First-principles data

Cu2Zn4GeSi (P-6m2, No. 187), on the lattice of Rh2Zn4GeSi / DFT-LDA / D(E) averaged from about 0.2 eV below to about 0.2 eV above EF 0.300 states/eV per atom